Simulation summary

tetragonal Cs2RbF3 (I4/mmm), (110) biaxial strain, ε = +2.4% by DFT-PBE (remark: without LO-TO splitting) => highest Γ-point phonon frequency 174 cm^-1
MoS2, atomically thin sheet by PET-OMAD-S (machine-learned potential) (remark: without LO-TO splitting) => highest Γ-point phonon frequency 461 cm^-1
Na2Se (P63/mmc), at 0.5 GPa by PET-OMAD-S (machine-learned potential) (remark: without LO-TO splitting) => highest Γ-point phonon frequency 239 cm^-1
NbMoN2 (P3m1) by PET-OMat-S (machine-learned potential) (remark: without LO-TO splitting) => highest Γ-point phonon frequency 623 cm^-1
monoclinic NaBO2 (P21/c) by SevenNet-l3i5 (machine-learned potential) (remark: without LO-TO splitting) => highest Γ-point phonon frequency 1408 cm^-1
AgBiCl4, atomically thin sheet, at the lattice parameters of NaBiCl4 by DFT-PBEsol (remark: without LO-TO splitting) => highest Γ-point phonon frequency 240 cm^-1
ZrTi3O8 (Cmmm) by r²SCAN+D3(BJ)-ATM (remark: without LO-TO splitting) => highest Γ-point phonon frequency 811 cm^-1
trigonal InGaPSb (P3m1), (0001) biaxial strain, ε = +2.4% by DFT (LDA) (remark: without LO-TO splitting) => highest Γ-point phonon frequency 329 cm^-1
hexagonal BaAlGe (P-6m2), (0001) biaxial strain, ε = +2.25% by DFT-PBE (remark: without LO-TO splitting) => highest Γ-point phonon frequency 296 cm^-1
tetragonal BaAg2Se2 (I4/mmm), biaxially strained by +2% in the (001) plane, cell otherwise fixed by DFT-PBE (remark: without LO-TO splitting) => highest Γ-point phonon frequency 146 cm^-1
tetragonal SrN2 (I4/mmm), at the lattice parameters of CaN2 by PET-OMAD-S (machine-learned potential) (remark: without LO-TO splitting) => highest Γ-point phonon frequency 1677 cm^-1
orthorhombic Ga2AlN3 (Imm2) by DFT (r2SCAN) (remark: without LO-TO splitting) => highest Γ-point phonon frequency 714 cm^-1